First-principles data

## Zr3Rh2 [P4/mmm]
r²SCAN results
bulk elastic modulus: 147 GPa

## Zr3Se2 [I4/mmm]
r2SCAN+rVV10 results
bulk elastic modulus: 71 GPa

## NbFeB3 [Cmcm]
r²SCAN results
bulk elastic modulus: 254 GPa

## Y3GeOS [P2_1/m]
r²SCAN results
bulk elastic modulus: 72 GPa